{"compound": "GeSi3O8", "space_group": "C2", "method": "rev-vdW-DF2", "harmonic average of the effective mass of holes over crystal directions [m₀]": 2.265}
{"compound": "CoH", "space_group": "Fm-3m", "method": "PET-OMat-S (machine-learned potential)", "compression modulus [GPa]": 204}
{"compound": "CdI2-type PtSe2", "method": "DFT (LDA)", "lowest zone-center optical phonon frequency (negative if imaginary) [cm⁻¹]": 164.4}
{"compound": "Ga2PAs", "space_group": "Pmn21", "system": "+2% biaxial (001) strain at constant perpendicular cell length", "method": "mBJ", "harmonic average of the effective mass of holes over crystal directions [m₀]": 0.235}